r²SCAN predicts that an H atom (neighbours Ga at 1.69 Å (which has 4 O), In at 2.21 Å (5 O); nearest O at 2.42 and 2.55 Å) at an O vacancy holding two H (charge +2; as one H on metal and a hydroxyl; the missing O was bonded to 1 In and 2 Ga; nearest metals Ga at 1.9 Å, Ga at 2.1 Å, In at 2.3 Å, Zn at 2.9 Å and Zn at 3.1 Å) in InGaZnO<sub>4</sub> with an amorphous structure (remark: such values missed their lab check, which had only other elements; a learned potential made the glass; includes a lasting rearrangement of the glass) has a ²H C_Q of 0.054 MHz and a η<sub>Q</sub> of 0.22.